Calculated properties

amorphous InGaZnO4, Ga atom (bonded to 4 O; 3.09 Å from the defect) at interstitial H (charge +1; as a hydroxyl; nearest metals Zn at 2.3 Å, Ga at 2.4 Å, Zn at 2.8 Å, In at 3.0 Å and Ga at 3.1 Å)
functional: LAK on r2SCAN geometries
remark: such values missed their lab check; a learned potential made the glass; the structure isn't a minimum in HSE06; includes a lasting rearrangement of the glass
quadrupole coupling C_Q of ⁷¹Ga: -5.5 MHz

amorphous oxide with a metal composition of In:Ga:Zn = 2:1:1, Ga atom (bonded to 5 O; 3.77 Å from the defect) at an O vacancy holding one H (charge +1; as H on metal; the missing O was bonded to 3 In and 1 Zn; nearest metals In at 1.9 Å, In at 2.2 Å, In at 2.3 Å, Ga at 3.5 Å and Zn at 3.5 Å)
functional: LAK on r2SCAN geometries
remark: such values missed their lab check; a learned potential made the glass; includes a lasting rearrangement of the glass
quadrupole coupling C_Q of ⁷¹Ga: 18.3 MHz

amorphous oxide with a metal composition of In:Ga:Zn = 1:3:2, Ga atom (bonded to 4 O at 1.84 to 1.87 Å), defect-free, quenched sample 3
functional: r2SCAN meta-GGA
remark: such values missed their lab check; a learned potential made the glass; the sign means little, as η is near 1
quadrupole coupling C_Q of ⁷¹Ga: -7.8 MHz
field-gradient asymmetry η: 0.94

amorphous In-Ga-Zn oxide (In:Ga:Zn = 1:2:1), Ga atom (bonded to 4 O; 2.86 Å from the defect) at an O vacancy (charge 0; the missing O was bonded to 1 In and 2 Ga; nearest metals Ga at 1.4 Å, In at 1.7 Å, Ga at 2.9 Å, Zn at 3.3 Å and Ga at 3.4 Å)
functional: r2SCAN meta-GGA
remark: such values missed their lab check; a learned potential made the glass
quadrupole coupling C_Q of ⁷¹Ga: 24.3 MHz
field-gradient asymmetry η: 0.08

a-Ga2O3, Ga atom (bonded to 4 O at 1.82 to 1.91 Å) (the higher in coupling of 2 such), defect-free, quenched sample 2
functional: r2SCAN meta-GGA
remark: such values missed their lab check; a learned potential made the glass
quadrupole coupling C_Q of ⁷¹Ga: 22.0 MHz
field-gradient asymmetry η: 0.71

amorphous In-Ga mixed oxide with a molar In-to-Ga ratio of 1:1, Ga atom (bonded to 4 O at 1.81 to 1.85 Å), defect-free, quenched sample 4
functional: r2SCAN meta-GGA
remark: such values missed their lab check; a learned potential made the glass
quadrupole coupling C_Q of ⁷¹Ga: 12.8 MHz
field-gradient asymmetry η: 0.34

amorphous In-Ga-Zn oxide (In:Ga:Zn = 1:1:4), Ga atom (bonded to 4 O; 3.43 Å from the defect) at an O vacancy holding two H (charge +2; as one H on metal and a hydroxyl; the missing O was bonded to 2 Ga and 1 Zn; nearest metals Ga at 1.8 Å, Zn at 1.9 Å, Ga at 2.0 Å, Ga at 3.2 Å and Ga at 3.4 Å)
functional: LAK on r2SCAN geometries
remark: such values missed their lab check; a learned potential made the glass
quadrupole coupling C_Q of ⁷¹Ga: 33.9 MHz

amorphous oxide with a metal composition of In:Ga:Zn = 3:1:2, Ga atom (bonded to 4 O; to 5 O without the defect; 2.18 Å from the defect) at an O vacancy (charge +2; the missing O was bonded to 3 In and 1 Ga; nearest metals Ga at 2.2 Å, In at 2.3 Å, In at 2.4 Å, In at 2.5 Å and Zn at 3.2 Å)
functional: HSE06 on r2SCAN geometries
remark: such values missed their lab check; a learned potential made the glass; the sign means little, as η is near 1
quadrupole coupling C_Q of ⁷¹Ga: -14.4 MHz

amorphous Ga-Zn oxide (Ga:Zn = 5:1), Ga atom (bonded to 4 O; 3.26 Å from the defect) at interstitial H (charge -1; as a hydroxyl; nearest metals Ga at 2.6 Å, Zn at 2.7 Å, Ga at 3.1 Å, Ga at 3.2 Å and Ga at 3.3 Å)
functional: HSE06 on r2SCAN geometries
remark: such values missed their lab check; a learned potential made the glass; metals trap two of the electrons, and in HSE06 such forms are almost never as stable as charge +1; includes a lasting rearrangement of the glass
quadrupole coupling C_Q of ⁷¹Ga: 15.0 MHz

amorphous In-Ga-Zn oxide (In:Ga:Zn = 1:4:1), Ga atom (bonded to 4 O at 1.82 to 1.90 Å) (the 2nd highest in coupling of 3 such), defect-free, quenched sample 1
functional: LAK on r2SCAN geometries
remark: such values missed their lab check; a learned potential made the glass
quadrupole coupling C_Q of ⁷¹Ga: -12.5 MHz

amorphous In-Ga-Zn oxide (In:Ga:Zn = 2:3:1), Ga atom (bonded to 4 O at 1.77 to 1.88 Å), defect-free, quenched sample 1
functional: r2SCAN with semicore states
remark: such values missed their lab check; a learned potential made the glass
quadrupole coupling C_Q of ⁷¹Ga: -15.5 MHz

amorphous In-Ga mixed oxide with a molar In-to-Ga ratio of 1:5, Ga atom (bonded to 4 O at 1.82 to 1.91 Å), defect-free, quenched sample 2
functional: r2SCAN meta-GGA
remark: such values missed their lab check; a learned potential made the glass
quadrupole coupling C_Q of ⁷¹Ga: 13.3 MHz
field-gradient asymmetry η: 0.17

amorphous Ga-Zn mixed oxide with a molar Ga-to-Zn ratio of 2:1, Ga atom (bonded to 4 O; 2.44 Å from the defect) at an O vacancy holding one H (charge -1; as H on metal; the missing O was bonded to 2 Ga and 2 Zn; nearest metals Ga at 1.1 Å, Ga at 1.7 Å, Zn at 2.5 Å, Ga at 3.2 Å and Zn at 3.4 Å)
functional: LAK on r2SCAN geometries
remark: such values missed their lab check; a learned potential made the glass; metals trap two of the electrons, and in HSE06 such forms are almost never as stable as charge +1; includes a lasting rearrangement of the glass
quadrupole coupling C_Q of ⁷¹Ga: 21.2 MHz

amorphous oxide with a metal composition of In:Ga:Zn = 4:2:3, Ga atom (bonded to 5 O; 2.48 Å from the defect) at interstitial H (charge +1; as a hydroxyl; nearest metals Zn at 2.3 Å, In at 2.4 Å, Ga at 2.5 Å, Zn at 2.7 Å and In at 3.0 Å)
functional: r2SCAN meta-GGA
remark: such values missed their lab check; a learned potential made the glass; includes a lasting rearrangement of the glass
quadrupole coupling C_Q of ⁷¹Ga: 14.0 MHz
field-gradient asymmetry η: 0.89